First-principles data

Crystal; Space group; experiment; Method; Result
Al2F12LiNa5; R-3; -; r2SCAN; "density 3.01 g/cm^3; cohesive energy 4.64 eV atom⁻¹"
4H-Ag; -; Ag (Fm-3m): density 10.5 g/cm³ (pure), cohesive energy 284 kJ/mol (0 K); r2SCAN; "density 10.35 g/cm^3; signed distance to the hull of all other phases (positive above) 3 meV atom⁻¹; cohesive energy 2.87 eV atom⁻¹; electronic DOS g(EF) 0.26 per eV per atom"